When AgLaNCl (R3m) ((0001)-plane biaxial strain: +2%) is calculated with DFT (LDA), the energy relative to the unstrained structure is 6.725 meV atom⁻¹ and the mean in-plane stress σ_∥ (positive = tensile) is 2.778 GPa.